HSE06 predicts that HfMoTi2N4 (space group Pmm2) has a density of electronic states g(E) within roughly 0.2 eV on either side of the Fermi level of 0.247 states/eV per atom.

HSEsol gives beta-nickel monoaluminide a density of electronic states g(E) within roughly 0.2 eV on either side of the Fermi level of 0.295 states/eV per atom and a Fermi-surface average of vF of 9.701 10⁵ m/s.